| crystal | space group | case | functional | remark | result |
|---|---|---|---|---|---|
| HfSiO4 | I41/amd | Si on Hf's site next to a vacancy of O, charge -1, spin 1/2, about C1 symmetry, nucleus: O with 2 Si at 1.65 to 1.75 Å and 1 Hf at 2.35 Å, 1.75 Å from the atom with the most spin | HSE06 hybrid DFT | - | a_iso(¹⁷O) -76.5 MHz; anisotropic part b of the ¹⁷O hyperfine interaction (A∥ = a_iso + 2b) -7.92 MHz; electric quadrupole interaction constant eQV_zz/h of O-17 -5.04 MHz; EFG asymmetry (V_xx − V_yy)/V_zz 0.67; net spin within the atom's Voronoi cell 0.051 electrons; net s-electron spin within the atom's projector augmented-wave sphere 0.008 electrons |
| decomposition of MoNBr2* to MoBr2* + N* on the Mo/N-terminated (001) surface of β-Mo2N | - | - | r2SCAN+rVV10//rev-vdW-DF2 | the same calculation in rev-vdW-DF2 missed its lab check; a lower path, on which other bonds change too, may exist; a much lower path may exist | E_a from the adsorbed reactant 1.31 eV |
| aqueous-phase oxidation by peroxyacetic acid of the Si-Si bond in silicon modeled as a SiF3-SiH2SiH3 cluster | - | multistep oxidation in 1 M etchant with 3 extra explicit solvent waters | PBE0-D3(BJ)/SMD//B3LYP-D4 | this method missed its lab check | ΔG_RC relative to isolated reactants (T = 25 °C) 28.3 kJ/mol; Gibbs free energy of the first transition state (Si-O bond formation and H transfer) relative to the separated reactants at 25 °C 32.0 kJ/mol; G_rel of the intermediate (adduct, 25 °C, separated reactants as reference) 21.9 kJ/mol; Gibbs energy of the second transition state relative to the separated reactants, 2 Si-O bonds form, Si-Si breaks and O-O breaks, 25 °C 34.7 kJ/mol; product-complex free energy at 25 °C, referenced to the free reactants -496.6 kJ/mol |
| cubic C | No. 227 | S at a substitutional site (SC), charge -1, spin 1/2, about C2v symmetry, nucleus: C with 3 C at 1.52 to 1.53 Å and 1 S at 1.79 Å, 1.79 Å from the atom with the most spin, mean of 2 alike | HSE06 hybrid DFT | probably depends on the cell's size | A_iso(¹³C) 165 MHz; axial component b of the carbon-13 hyperfine tensor (A∥ = a + 2b) 7.89 MHz; net spin within the atom's Voronoi cell 0.088 electrons; net s-electron spin within the atom's projector augmented-wave sphere 0.021 electrons; integrated p spin density inside the atomic PAW sphere 0.043 electrons |
| F/NH-terminated β-Si3N4(0001) (6.0 F/nm², 6.0 NH/nm²) after adsorption of 1.3 HF/nm² | - | removal of one surface atom as NH3(g), 1.50 nm² supercell | rev-vdW-DF2//r2SCAN+rVV10 | not checked against measurements; a rebuilt layer, which a real surface needn't reach; an upper bound | E_removal (easiest site found, any ligands from the surface) 3.62 eV |
| amorphous In-Zn oxide (In:Zn = 1:1) | - | O atom (bonded to 3 In and 1 Zn; 3.81 Å from the defect) at interstitial H (charge -1; as H on metal; nearest metals In at 1.9 Å, In at 2.0 Å, In at 2.6 Å, In at 3.2 Å and In at 3.5 Å) | HSE06 on r2SCAN geometries | such values missed their lab check; a learned potential made the glass; usually not the lowest form at this charge | ¹⁷O quadrupole coupling C_Q (eQV_zz/h) 3.25 MHz |
| an extra In atom in amorphous Zr2Al2O7 | - | charge 0, mean over cells' lowest sites | HSE06 on r2SCAN geometries | not checked against measurements; a learned potential made the glass; charge or spin leaves the guest in some cells | solution energy (atomic In reference) 0.81 eV |
| hydroxylated wurtzite ZnO(0001), with 5.6 bridging OH per nm² | - | reaction O-H* + Ta(NMe2)5 → O-Ta(NMe2)4* + HNMe2 (first ligand exchange), 1.08 nm² cell | r2SCAN+rVV10 | this method missed its lab check on barriers; the path ends above the lowest product, and the step's own rise may be far lower; the polar slab has an unscreened field | effective energy barrier including the desorption step (largest climb from any state to any later state) 1.26 eV |
| cyclo-C(CHCHO)CHCHCHCH adsorption structure on Rh(100) | - | - | detailed balance with unit sticking on r2SCAN+rVV10//rev-vdW-DF2 | the same calculation in rev-vdW-DF2 missed its lab check on binding energies | log10 of the rate constant for desorption in s⁻¹ at 200 °C -39.6; log10 of the rate constant for desorption in s⁻¹ at 300 °C -29.2; log10 of the rate constant for desorption in s⁻¹ at 400 °C -22.0 |
| SiH3Cl(ads) → SiH2Cl(ads) + H(ads) on Si-terminated TaSi2(10-12), CH3O-precovered at 7.9 nm⁻² | - | supercell area of 1.53 nm² | harmonic transition-state theory on RPBE//rev-vdW-DF2 | the layer has a lower arrangement that the search missed; the saddle has no imaginary mode on a rigid slab; the surface itself rearranges; the search may have missed a lower arrangement of the layer; may include a further rebuilding of the surface; any barrier to entering the layer is left out; the saddle is mainly another motion than the bond's breaking | log10 of the reactive sticking probability at 300 °C, assuming no blocking by the layer -14.6 |
| 4H-SiC | - | Re substitutional on Si (ReSi), 4H polytype, charge +1, spin 1, on the quasi-cubic site of Si, about C3v symmetry, nucleus: Si with 4 C at 1.88 to 1.90 Å, 3.16 Å from the atom with the most spin, mean of 9 alike | HSE06 hybrid DFT | the isotropic part lacks core polarization | smallest-magnitude principal value of the ²⁹Si hyperfine tensor -22.2 MHz; intermediate-magnitude principal value of the ²⁹Si hyperfine tensor -22.3 MHz; largest-magnitude principal component of A(²⁹Si) -28.8 MHz |
| hexagonal La2O3 | - | Hf-O pair (Hf_La–O_i), charge 0, spin 1/2, about Cs symmetry, nucleus: La with 7 O at 2.37 to 2.71 Å, 2.56 Å from the atom with the most spin, mean of 2 alike | PBEsol on HSE06 geometries | this charge is never the stable one; the isotropic part lacks core polarization | ¹³⁹La Fermi contact hyperfine coupling -10.5 MHz; ¹³⁹La dipolar hyperfine term A_dip (A∥ = A_iso + 2A_dip) 1.13 MHz |
| AlN cluster model Al(OH)F(H2O)-NHAl(OH)2(H2O) in the intermediate state of its Al–N bond-breaking reaction with HF in water | - | 3 further explicit waters, etchant at 1 mol/L, a path on which the metal first binds the new group; at this point: with the bond whole and a new group other than water on the metal | B3LYP-D4/C-PCM | - | Al-N bond distance (bond to the leaving group) 2.011 Å |
| wurtzite-type AlN with magnesium substituted on 16.7% and zirconium on 16.7% of the cation sites | - | (0001) film, equibiaxial strain +3%, one SQS realization (Al32Mg8Zr8N48), lowest unconstrained path found for polarization switching in 48 f.u. | r2SCAN+rVV10 | not checked against measurements | ferroelectric switching energy barrier 44.4 meV per formula unit |
| clean Au(111) surface | - | surface Au atom (bonded to 9 Au, and to Cl of the adsorbate; level with the adsorbate-free surface's top heavy atom; one of 5 alike) beside the adsorbed product of the step MoCl5 → MoCl4* + Cl*, surface concentration Γ = 0.86 nm⁻² | PBEsol ΔSCF on r2SCAN+rVV10 geometries | its lab check passed, but had no case like this; the real surface's full reconstruction is left out; the product may have lower forms | Au 4f7/2 binding energy (referenced to the Fermi level, calibrated to one measured line) 83.60 eV; ΔBE(Au 4f7/2) vs. the substrate peak -0.34 eV |
| clean rutile TiO2(110) | - | surface Ti atom (bonded to 5 O, and to O of the adsorbate; 1.0 Å below the adsorbate-free surface's top heavy atom) beside the adsorbed product of the step MeOH → OMe* + H* (MeOH dissociates at a bond to H), surface concentration Γ = 0.87 nm⁻² | r2SCAN ΔSCF on r2SCAN+rVV10 geometries | its calibration, in a metal, may not carry over; the product may have lower forms; less sure, as electrons probably drifted into a level that the hole pulls down; less sure for a transition metal in a compound | E_B(Ti 2p3/2) (adsorbate-free surface E_vac = 0, calibrated to one experimental line) 463.82 eV |